According to HSE06 ΔSCF on r2SCAN+rVV10 geometries, a Hf atom (in C7H19HfN2O; bonded to O and 2 N, and to 2 O of the surface) of the adsorbed product of the step O-Hf(NEtMe)3* + MeOH → O-Hf(NEtMe)2(OMe)* + HNEtMe (earlier: Hf(NEtMe)4 binds at O-H and loses NEtMe as HNEtMe) on α-cristobalite SiO2(101) with 4.9 single silanols per nm² (coverage 0.61 per nm²) (remark: not checked against measurements; the product may have lower forms; less sure for a transition metal in a compound) has a core-level Hf 4f7/2 binding-energy shift (relative to Hf bonded to 4 N in gaseous Hf(NEtMe)4) of 0.95 eV.
At the rev-vdW-DF2 level, the reaction Mo(Cp)* → Mo* + (Cp)* on Mo(110) precovered with 10.7 O per nm² (supercell area of 1.12 nm²) (remark: the layer has a lower arrangement that the search missed; the saddle has no imaginary mode on a rigid slab; the layer rearranges into a higher form than its reference, and a lower one may exist; DFT didn't follow the whole path) shows a Mo-C distance in the transition state (breaking bond) of 2.58 Å, a net Bader charge on the adsorbate in the transition state of 0.41 e and a zero-point correction to the forward barrier of -0.10 eV.
At the DFT-r2SCAN level, O interstitial in amorphous InGaZnO4 (site hosting a peroxide (O₂²⁻) unit at defect charge 0, one O lying 1.95 and 2.16 Å from two Ga atoms, the other 1.99 Å from Zn and 2.03 Å from Ga) (remark: a learned potential made the glass; not checked against measurements, and a related check on crystals missed; a single hole may be bound too weakly; one site in one model; includes a lasting rearrangement of the glass) shows a transition level below conduction band (0/-1) of -0.12 eV, a transition level below conduction band (-1/-2) of 0.96 eV, a transition level above valence band (0/-1) of 1.66 eV and a transition level above valence band (-1/-2) of 0.58 eV.
At the a mean-field microkinetic model on optB88-vdW//rev-vdW-DF2 (worse than guessing on published processes) level, thermal ALD of Ru on Ru(0001) from Ru(cymene)(tmm), then N2O (doses: 10 Pa for 2 s then 100 Pa for 10 s, with 5 s purges, cymene: p-cymene, tmm: trimethylenemethane) (remark: this model missed its lab check; the model has no sink for the precursor's carbon, so any that stays limits growth) shows a lowest temperature of the ALD window (scanned from 50 to 400 °C) of 325 °C.
According to HSE06-D3//r2SCAN+rVV10, N2 adsorbed on hydroxylated monoclinic HfO2(-111), with 2.3 terminal OH and 2.3 bridging OH per nm² (coverage 0.76 per nm², intact) (remark: not checked against measurements) has an adsorption energy (negative if bound) of -0.36 eV.
At the DFT-r2SCAN level, O on Si's site in diamond cubic Si in Fd-3m (charge 0, C2v symmetry, local vibrational mode: the 2nd highest of 2, mostly of atoms other than the defect's O) shows a share of the mode's kinetic energy (on a Si 1.69 Å from the defect's O, the higher in share of 2 such) of 0.40, a share of the mode's kinetic energy (on a Si 1.69 Å from the defect's O, the lower in share of 2 such) of 0.40 and a share of the mode's kinetic energy (on the defect's O) of 0.09.
According to DFT-PBEsol, the band of the Hf-N stretch of N bonded to two C and Hf (mixed with the skeletal bend at CH2 bonded to C and N; the 3rd highest in wavenumber of 3 such; one mode per cell) at the reacting site after the step O-H* + Hf(NEtMe)4 → O-Hf(NEtMe)3* + HNEtMe on Ge(100)-(2×1), with one OH and one H on each dimer, and every OH on the same side of the row (1.3 nm² cell) (remark: not checked against measurements; the product may have lower forms) has an infrared intensity (per cell, field normal to the surface) of 0.1 km/mol.
According to r2SCAN+rVV10, wurtzite AlN with Y on 25% of the cation sites (stress-free, one quasi-random Al36Y12N48 cell) has a density of 3.924 g/cm³, an effective polar phonon frequency (perpendicular to c) of 567 cm-1 and an effective polar phonon frequency (along c) of 478 cm-1.
According to rev-vdW-DF2//r2SCAN+rVV10, ZrCp(NMe2)3 adsorbed on amorphous Al2O3 with 7.2 OH per nm² (coverage 0.45 × 10¹⁴ cm⁻², molecular state) (remark: not checked against measurements; one small patch, and a learned potential made the glass; the surface is metastable, as it has a lower form; at best metastable, as a reacted form is lower in r2SCAN+rVV10; a bond of the surface opens) has an adsorption energy (negative if bound) of -1.34 eV.
According to r2SCAN ΔSCF on r2SCAN+rVV10 geometries, a Cl atom (in CH3AlCl; bonded to Al, and to Si of the surface) of reacted AlMe2Cl (split into CH3AlCl (on Co and Si) and CH3 (on Si)) on clean Si-Co-Si trilayer-terminated CoSi2(111) (adsorption density 0.91 nm⁻²) (remark: not checked against measurements; other products may be lower) has a core-level Cl 2p3/2 binding-energy shift (relative to Cl bonded to Al in gaseous AlMe2Cl, after adding the adsorbate-free surface's work function) of -0.99 eV, an initial-state part of the Cl 2p3/2 shift (relative to Cl bonded to Al in gaseous AlMe2Cl, after adding the adsorbate-free surface's work function) of 1.97 eV and a final-state (screening) part of the Cl 2p3/2 shift (relative to Cl bonded to Al in gaseous AlMe2Cl, after adding the adsorbate-free surface's work function) of -2.96 eV.
According to DFT-HSE06, a Co_{i} center in indium phosphide has a distance from the Co atom to its nearest neighbour, P (charge +2) of 2.44 Å and a distance from the Co atom to its nearest neighbour, P (charge +1) of 2.37 Å.
According to r2SCAN on HSE06 geometries, the P_{Si}-C_{N} complex in β-silicon nitride in P6_3/m (charge +1, spin 1/2, on the N site with 3 Si at a mean 1.73 Å, about Cs symmetry, nucleus: N with 3 Si at 1.73 Å, 2.88 Å from the atom with the most spin, mean of 2 alike) (remark: in a test radical the isotropic part was over 25% off the all-electron value) has an isotropic ¹⁴N hyperfine coupling a of 1.41 MHz and an axial ¹⁴N hyperfine coupling b (A∥ = a + 2b) of 0.86 MHz.